Calculated properties

compound & case & method & remark & energy of the substitutional O above the most stable state of O there [eV] & energy of the interstitial O above the most stable state of O there [eV] \\
\hline
O diffusion along the coincidence interface of Cu(111) with two sheets of graphene & near-coincidence match of 12:13 surface cells, in-plane rotation 16.1°, misfit accommodated by straining graphene -1.5% and -1.5% & rev-vdW-DF2 & the same calculation in r2SCAN missed its lab check; an idealized interface & 0.86 & 0.00 \\
O interfacial diffusion along the coincidence boundary between Rh(111) and 3C-SiC(111) terminated by Si & 4:3 coincidence cell, rotation angle 30°, SiC strained by 0.7% and 0.7% & r2SCAN & this method missed its lab check; an idealized interface & 0.00 & 0.06 \\
O diffusion along the Σ13 (431)[-111] symmetric tilt grain boundary in fcc Cu & - & RPBE & the same calculation in r2SCAN missed its lab check & 0.00 & 0.15 \\
O diffusion along the coincidence interface of W(001) with TiN(001) & 8:9 coincidence cell, rotation angle 45°, TiN strained by -0.2% and -0.2% & RPBE & the same calculation in r2SCAN missed its lab check; an idealized interface & 0.41 & 0.00 \\
O diffusion along the coincidence interface of Ru(0001) with Si-terminated 3C-SiC(111) & 4:3 coincidence cell, rotation angle 30°, SiC strained by 1.4% and 1.4% & r2SCAN & this method missed its lab check; an idealized interface & 0.47 & 0.00 \\